clean GaAs(111)A-2×2, reaction PH2C(CH3)3(g) → PHC(CH3)3* + H* (dissociative adsorption; PHC(CH3)3 goes to the Ga atom and H to the As atom) at two bonded surface atoms (bare Ga and bare As), 1.66 nm² cell by r2SCAN+rVV10 → d(P–Ga) at the TS (bond formed) 2.38 angstrom, d(H–As) at the TS (bond formed) 1.71 angstrom, transition-state interatomic distance of the P–H bond broken in the reaction 1.90 angstrom, lower bound on the imaginary frequency of the transition state 792 1/cm